formula	symmetry	system	theory	theoretical VBM–CBM gap [eV]	measured
Ti3SiGe5	C2	-	DFT-HSE06	0.00	-
BaCu2Al	R-3m	(10-10) surface, 7.4 Å film	HSEsol	0.00	-
Fe3Ta2La	P4/mmm	-	DFT-r2SCAN	0.00	-
ordered In0.5Al0.5S (110) surface	C2/m	10.1 Å thin film	HLE17	1.03	-
CuRuNb (110) surface	I4mm	11.4 Å thin film	DFT-HSE06	0.00	-
Sr2Ag3In6	P-62m	(10-10) surface, 21.9 Å film	AM05	0.00	-
Sc4HfN4	R-3m	(10-11) surface, 11.0 Å film	DFT-r2SCAN	0.00	-
ordered In0.5Ga0.5P (110) surface	Pmc2_1	10.3 Å thin film	DFT-PBEsol	1.30	bulk In0.5Ga0.5P (alloy, F-43m): band gap 1.9 eV (298 K, direct, random alloy (disordered Ga/In))